Computed values

According to DFT (r2SCAN), an O atom (bonded to 1 In, 1 Ga and 1 Zn; to 1 In, 1 Ga and 2 Zn without the defect; 1.90 Å from the defect) at an O vacancy (charge +2; the missing O was bonded to 1 In, 2 Ga and 1 Zn; nearest metals In at 2.4 Å, Ga at 2.5 Å, Zn at 2.5 Å, Ga at 2.7 Å and Ga at 3.3 Å) in amorphous InGaZnO4 of low density (5.53 g/cm³) (remark: such values missed their lab check; a learned potential made the glass) has a ¹⁷O C_Q of 4.62 MHz and an EFG asymmetry parameter η of 0.67.

According to HSE06 on r2SCAN geometries, an O atom (bonded to 1 In and 2 Ga; 2.65 Å from the defect) at an O vacancy holding two H (charge 0; as two H on metals; the missing O was bonded to 1 In, 1 Ga and 2 Zn; nearest metals Zn at 1.7 Å, Ga at 1.9 Å, Zn at 2.3 Å, In at 2.4 Å and Zn at 3.5 Å) in amorphous In-Ga-Zn oxide (In:Ga:Zn = 1:3:2) (remark: such values missed their lab check; a learned potential made the glass) has a ¹⁷O C_Q of 5.43 MHz.

According to HSE06 on r2SCAN geometries, an O atom (bonded to 2 In and 1 Ga; 3.10 Å from the defect) at an O vacancy holding one H (charge +1; as H on metal; the missing O was bonded to 3 In and 1 Ga; nearest metals Ga at 1.8 Å, In at 2.4 Å, In at 2.5 Å, In at 2.5 Å and Ga at 3.6 Å) in amorphous In-Ga-Zn oxide (In:Ga:Zn = 2:1:2) (remark: such values missed their lab check; a learned potential made the glass) has a ¹⁷O C_Q of 5.95 MHz.